Compound, Symmetry, Theory, Volume per atom [Å^3/atom]
Cs3BaBr5, C2/c, r²SCAN+rVV10, 43.7
Sr2HgWO6, I4/m, r²SCAN+rVV10, 13.9